RPBE-D3//r2SCAN+rVV10 gives AlMe2Cl adsorbed on Si(100)-(2×1), with one F on each dimer atom (coverage 0.85 per nm², intact) (remark: not checked against measurements; counts from the monomer, though the vapour can be largely dimers; at best metastable, as a reacted form is lower in r2SCAN+rVV10) a binding energy to the surface (negative if bound) of -0.54 eV. RPBE//rev-vdW-DF2 predicts that the reaction Ru(acac)3* → Ru(CH3C(O)CHC(CH2)O)(acac)2* + H* on Ru(0001) precovered with 7.5 H per nm² (1.59 nm² cell, acac: acetylacetonate) has a ΔETS relative to the clean surface (gas-phase reference for both) of 0.51 eV. LDA predicts that Y,Si-codoped polar orthorhombic (Pca2_1) ZrO2 with Y on 6.25% and Si on 3.12% of the cation sites and compensating vacancies on 1.56% of the O sites (stress-free, one quasi-random Zr29Y2SiO63 cell, single domain, axis 1 the long one and 3 along the polarization as counted from fluorite) (remark: not checked against measurements) has a second-order elastic constant C44 of 69 GPa, a second-order elastic constant C55 of 67 GPa and a second-order elastic constant C66 of 105 GPa. HSE06 on r2SCAN geometries gives an O vacancy holding two H (charge +1; as two H on metals; the missing O was bonded to 4 In and 1 Zn; nearest metals Zn at 1.9 Å, In at 2.4 Å, In at 2.6 Å, In at 2.8 Å and In at 2.8 Å) in amorphous In-Zn-O with In:Zn = 5:1 (remark: not checked against measurements; a learned potential made the glass; the structure isn't a minimum in HSE06; this form is never the stable one in HSE06) an RMS field spread σB of the whole In, Ga and H EPR hyperfine pattern about its center of gravity of 35.8 mT, a root-mean-square width of the entire electron spin resonance spectrum arising from indium, gallium and hydrogen hyperfine interactions (neglecting the nucleus that broadens it most) of 22.9 mT and a spin PR (fraction of the ~170-atom supercell) of 0.051. r2SCAN gives a substitutional Al impurity at the Si site next to a substitutional S impurity at the O site in α-quartz silicon dioxide (charge +1, atom: S with 1 O at 1.79 Å and 1 Si at 2.18 Å, part of the defect) a ground-state q_Bader(S) of -0.16 e. r2SCAN predicts that a Ga atom (bonded to 4 O; 3.04 Å from the defect) at an O vacancy (charge +2; the missing O was bonded to 1 Ga and 2 Zn; nearest metals Zn at 2.3 Å, Ga at 2.3 Å, Ga at 3.0 Å, Zn at 3.2 Å and Ga at 3.8 Å) in reduced-density amorphous InGaZnO4 (ρ = 5.53 g cm⁻³) (remark: such values missed their lab check; a learned potential made the glass; includes a lasting rearrangement of the glass) has a ⁷¹Ga quadrupole coupling C_Q (eQV_zz/h) of -12.3 MHz and an asymmetry ηQ of the quadrupole coupling tensor of 0.82. PBEsol ΔSCF on r2SCAN+rVV10 geometries predicts that an O atom (bonded to H and C; donating an H bond to O) of intact adsorbed HCOOH on amorphous Al2O3 with 7.2 OH groups/nm² (coverage 0.90 per nm²) (remark: one small patch, and a learned potential made the glass; the surface is metastable, as it has a lower form; at best metastable, as a reacted form is lower; less sure, as electrons probably drifted into a level that the hole pulls down) has an O 1s binding energy (referenced to the vacuum level of the adsorbate-free surface, calibrated to one measured line) of 539.52 eV and an O 1s CLS relative to the substrate component of 3.47 eV. r2SCAN with semicore states gives an O atom (bonded to 3 In and 1 Ga at 1.93 to 2.61 Å) in amorphous mixed oxide of indium, gallium and zinc in the atomic proportions 4:1:1 (defect-free, quenched sample 3) (remark: such values missed their lab check; a learned potential made the glass) an oxygen-17 quadrupolar coupling C_Q of 4.79 MHz. LAK on r2SCAN geometries gives an O atom (neighbours Zn at 1.99 Å (which has 3 O), Zn at 2.03 Å (4 O), Zn at 2.06 Å (4 O), In at 2.24 Å (6 O); 2.49 Å from the defect) with the most spin in its sphere at interstitial H (charge 0; as H on metal; nearest metals Zn at 1.7 Å, Zn at 1.7 Å, In at 2.8 Å, Zn at 3.0 Å and In at 3.0 Å) in amorphous In-Zn-O with In:Zn = 1:5 (remark: a learned potential made the glass; the structure isn't a minimum in HSE06; this form is never the stable one in HSE06) a Ns↑ − Ns↓ in the atom's PAW sphere of 0.004 electrons and a p contribution to the atom's net spin in its projector augmented-wave (PAW) sphere of 0.166 electrons. transition-state theory on r2SCAN+rVV10 gives the reaction MoO2Cl2 → MoO2Cl* + Cl* at a full inhibitor layer of 3-hexyne (bound by hexyne → C6H9* + ½ H2; 3.3 per nm²) on bare Mo(110) (1.54 nm² cell, gas at 10 Pa) (remark: not checked against measurements; from a constrained structure, not a true saddle; the adsorbed precursor is ionized, so this holds only at about one per cell; the top may be a constrained point on the way into the layer; with estimated vibrations) a log10 of the net turnover frequency in s⁻¹ at 250 °C, neglecting competing reactions of 1.0, a log10 of the net turnover frequency in s⁻¹ at 400 °C, neglecting competing reactions of 0.6 and a log10 of the net turnover frequency in s⁻¹ at 550 °C, neglecting competing reactions of 0.4. r2SCAN + harmonic transition-state theory predicts that vacant O site near the boundary between non-crystalline HfO2 and non-crystalline In2O3 (5.4 Å into the amorphous HfO2 from interface 1, total charge +1, reaction: H in the O vacancy → the vacancy + H on a nearby anion) (remark: one path at one site in one model; the products have a lower arrangement; only H's modes are counted; no tunnelling; not checked against measurements) has a kH/kD for the reverse reaction at 125 °C of 4.0 and a kH/kD for the reverse reaction at 400 °C of 2.4. LDA gives wz-GaN with a cation-site Dy concentration of 16.7% (stress-free, one quasi-random Ga40Dy8N48 cell) (remark: the same calculation in r2SCAN+rVV10 missed its lab check) a high-frequency dielectric constant perpendicular to the c axis of 6.16 and an electronic contribution-only relative permittivity ε∞,33, 3 ∥ c of 6.28. LAK ΔSCF on r2SCAN geometries gives an O atom (bonded to 3 W at 2.04 to 2.20 Å; 1.3 Å outside the electrode's outer plane) in a stack of amorphous Al2O3 sandwiched between W(110) electrodes with 6.2 additional O atoms/nm² (remark: atoms' shifts narrowly missed their lab check; one small model of the interface; the stack has a lower, rebuilt form; the shift's zero is unsure by a few tenths of an eV) an O 1s core-electron binding energy shift (ΔCEBE), zeroed at the mean for amorphous Al2O3 lying 3 to 5.5 Å from the metal of -1.48 eV. HSE06 predicts that a substitutional B impurity at the C site next to an interstitial H atom in β-carborundum (in its lowest form at each charge) (remark: not checked against measurements) has a minimum principal component of the elastic dipole tensor for q = 0 (positive = expansive) of 6.2 eV, a P2 (q = 0), elastic dipole tensor eigenvalue with P1 ≤ P2 ≤ P3 (positive for expansion) of 9.3 eV and a largest principal value of the elastic dipole tensor in charge state 0 (positive for lattice expansion) of 11.7 eV. RPA@PBEsol//r2SCAN+rVV10 gives TiCl4 adsorbed on fluorinated monoclinic HfO2(-111), with 18.3 F per nm² (coverage 0.76 per nm², intact) (remark: not checked against measurements; partly dissociated, with a bond stretched by over 18%; the surface is metastable, as it has a lower form; a bond of the surface opens) a binding energy to the surface (negative if bound) of -0.99 eV. r2SCAN with a full core hole predicts that an O atom (neighbours Ga at 1.86 Å (which has 4 O), Zn at 1.92 Å (3 O), Zn at 2.13 Å (4 O), In at 2.29 Å (6 O); 2.5 Å from the defect) at an O vacancy (charge +2; the missing O was bonded to 1 Ga and 3 Zn; nearest metals Zn at 2.2 Å, Ga at 2.5 Å, Zn at 2.6 Å, Zn at 2.7 Å and Zn at 3.4 Å) in amorphous mixed oxide of indium, gallium and zinc in the atomic proportions 1:3:6 (1 eV broadening, energy scale calibrated to ZnO's measured peak) (remark: such values missed their lab check; a learned potential made the glass) has a rising-edge energy at 0.25 Mb in the O K-edge absorption spectrum of 532.32 eV, an O K-edge XAS centroid (528–548 eV) of 538.91 eV, an O K-edge NEXAFS peak position (1st of 3) of 534.1 eV, an energy of the 2nd of 3 peaks in the O K-edge XANES of 539.8 eV and an E_peak (O K-edge absorption, peak 3 of 3) of 546.2 eV. LAK on r2SCAN geometries gives an In atom (bonded to 5 O; 3.20 Å from the defect) at interstitial H (charge -1; as a hydroxyl; nearest metals In at 2.4 Å, In at 2.5 Å, Ga at 2.6 Å, Zn at 2.7 Å and Zn at 2.8 Å) in amorphous mixed oxide of indium, gallium and zinc in the atomic proportions 3:1:2 (remark: such values missed their lab check, which had only other elements; a learned potential made the glass; metals trap two of the electrons, and in HSE06 such forms are almost never as stable as charge +1) a quadrupole coupling constant C_Q of ¹¹⁵In of -172 MHz. r2SCAN+rVV10 gives boron-doped AlN, hexagonal BN-like polymorph with planarity enforced, 16.7% cation-site doping (clamped to the wurtzite phase's (0001) plane at 0% biaxial strain, one quasi-random Al40B8N48 cell) an average Bader charge of Al of 2.51 e, an average Bader charge of B of 2.28 e and an average Bader charge of N of -2.48 e. r2SCAN on r2SCAN+rVV10 geometries gives intact adsorbed CH3 on bare Cu(111) (coverage 1.14 per nm²) a Φ (with adsorbate) of 4.48 eV. transition-state theory on PBE0-D3(BJ) gives the gas-phase reaction GeH3(OMe) → GeH4 + HCHO (remark: not checked against measurements; a structure keeps a stray imaginary mode) a log10 of the high-pressure-limit rate constant in s⁻¹ at 200 °C of -17.0, a log10 of the high-pressure-limit rate constant in s⁻¹ at 300 °C of -11.8 and a log10 of the high-pressure-limit rate constant in s⁻¹ at 400 °C of -8.1. r2SCAN ΔSCF gives an O atom (neighbours Ga at 1.80 Å (which has 4 O), Zn at 1.95 Å (5 O), Ga at 2.10 Å (6 O); 2.88 Å from the defect) at interstitial H (charge -1; as H on metal; nearest metals In at 1.9 Å, In at 2.0 Å, Ga at 2.8 Å, Ga at 3.0 Å and In at 3.5 Å) in amorphous In-Ga-Zn oxide (In:Ga:Zn = 3:2:1) (remark: not checked against measurements; a learned potential made the glass; the structure isn't a minimum in HSE06; usually not the lowest form at this charge; without the cell's charged background, about 0.2 eV higher per unit of positive charge) an oxygen 1s core-level binding energy minus its mean value in the film without defects of 0.02 eV. HSE06 ΔSCF on r2SCAN+rVV10 geometries gives a surface Si atom (bonded to 3 N, and to C of the adsorbate; 0.2 Å below the adsorbate-free surface's top heavy atom; Si-N 1.72 to 1.81 Å, Si-adsorbate C 1.86 Å) beside reacted SiMe3(NMe2) (split into C4H11NSi (on N and Si), H (on N) and CH3 (on Si)) on beta-Si3N4 (0001) (clean surface) (coverage 0.67 per nm²) (remark: its lab check passed, but had no case like this; the surface is metastable, as it has a lower form; other products may be lower) a Si 2p3/2 binding energy (referenced to the vacuum level of the adsorbate-free surface, calibrated to one measured line) of 107.11 eV and a Si 2p3/2 CLS relative to the substrate component of 0.30 eV. PBEsol gives a single adsorbed ruthenium atom on the uncovered (100) facet of c-TaN in its distorted geometry (unreacted with the surface) (remark: the same calculation in r2SCAN+rVV10 missed its lab check; rests on an intact structure that is metastable against reacting with the surface; a soft, vacancy-free slab, unlike the real crystal) an adsorption energy relative to the isolated gas-phase atom (positive = exothermic) of 5.42 eV. r2SCAN predicts that the (11-20)-plane 180° domain wall of wz-BeO (the armchair inversion boundary) (remark: not checked against measurements) has a domain wall energy per unit area of 245.8 mJ/m², an energy barrier for domain-wall motion by one step, per unit area of 295.1 mJ/m² and a ΔP (across the wall) of 247.8 μC/cm2. PBE0-D3(BJ)//ωB97X-D3(BJ) gives dissociative electron ionisation of an isolated CFCl2Br molecule giving neutral CCl2Br, F⁺ and 2 outgoing electrons a thermochemical reaction threshold ΔE(0 K) of 21.73 eV. PBE0-D3(BJ) predicts that the gas-phase reaction Zr(NMe2)3(OEt) → Zr(NMe2)3(OH) + C2H4 has a transition-state imaginary wavenumber (magnitude) of 1802 cm^-1, a d(C-H) of the breaking bond in the transition state of 1.504 Å, a d(O-C) of the breaking bond in the transition state of 1.746 Å and an O-H distance of the forming bond at the TS of 1.174 Å. r2SCAN predicts that an H atom (neighbours Ga at 1.55 Å (which has 3 O); nearest O at 2.77 and 2.81 Å) at an O vacancy holding one H (charge -1; as H on metal; the missing O was bonded to 2 Ga and 2 Zn; nearest metals Ga at 1.8 Å, Zn at 2.6 Å, Zn at 2.8 Å, Zn at 3.3 Å and Zn at 3.4 Å) in amorphous Ga-Zn oxide (Ga:Zn = 1:2) (remark: such values missed their lab check, which had only other elements; a learned potential made the glass; metals trap two of the electrons, and in HSE06 such forms are almost never as stable as charge +1; includes a lasting rearrangement of the glass) has a nuclear quadrupole coupling constant C_Q of ²H of 0.080 MHz and an asymmetry ηQ of the quadrupole coupling tensor of 0.04. ωB97X-D3(BJ) gives gaseous TiOF2⁻ (doublet, anion of: difluorooxotitanium) a harm. freq. (mode 1/6, ascending) of 93 cm^-1, a harm. freq. (mode 2/6, ascending) of 171 cm^-1, a harm. freq. (mode 3/6, ascending) of 241 cm^-1, a harm. freq. (mode 4/6, ascending) of 525 cm^-1, a harm. freq. (mode 5/6, ascending) of 626 cm^-1 and a harm. freq. (mode 6/6, ascending) of 972 cm^-1. r2SCAN+rVV10 predicts that a (0001) slab in vacuum with 2 cation layers cleaved from bulk wurtzite ZnO (space group P6_3mc) (2×2 cell, with 2 × (F⁻ added on the positive face and H⁺ added on the negative face) per 36 Å² cell) (remark: not checked against measurements) has an average bond length of 3-fold coordinated F at the positive polar surface of 2.14 Å, an average Bader charge of 3-fold coordinated F on the positive polar surface of -0.77 e, an average bond length of 4-fold coordinated O at the positive polar surface of 1.98 Å and an average Bader charge of 4-fold coordinated O on the positive polar surface of -1.25 e. HISS predicts that substitutional N on the O site in amorphous In-Ga-O (In:Ga = 1:1) (at an O site originally bonded to Ga at 1.98 Å, Ga at 2.04 Å, In at 2.16 Å, In at 2.54 Å) (remark: a learned potential made the glass; not checked against measurements, and a related check on crystals missed; a single hole may be bound too weakly; one site in one model) has an effective electron correlation energy (U) of -0.29 eV. rev-vdW-DF2 gives loss of iodine to the surface, cyclo[CH(SiI3)CHCHCHCH]* → cyclo[CH(SiI2)CHCHCHCH]* + I*, on Ru/Si-terminated CsCl-type RuSi(110) (remark: this method missed its lab check) a barrier height from the adsorbed reactant to the transition state of 0.10 eV and an ETS relative to the gas-phase reactant of -1.50 eV. r2SCAN gives an O vacancy with added 2 F near the interface of amorphous Al2O3 on amorphous InGaZnO4 (1.2 Å into the amorphous Al2O3 from interface 1) (remark: one site in one model; includes a wider rearrangement of the stack; a lower structure may be missing; not checked against measurements) a dissociation energy into 2 separate interstitial F atoms 4.2 Å into amorphous Al2O3 (positive if bound), Fermi level at the valence band maximum of amorphous InGaZnO4 of 0.33 eV, an E_bind (>0 if bound) with respect to 2 separate F_i at 4.2 Å inside a-Al2O3, EF at the a-InGaZnO4 mid-gap of 0.33 eV and an E_bind (>0 if bound) with respect to 2 separate F_i at 4.2 Å inside a-Al2O3, EF at the a-InGaZnO4 conduction-band minimum of 0.33 eV.